{"formula": "SiSn", "sg": "P63mc", "xc": "LDA", "remark": "doubtful: it includes the strain energy of another functional's geometry", "E − E(P2/c) [meV/atom]": -76.56}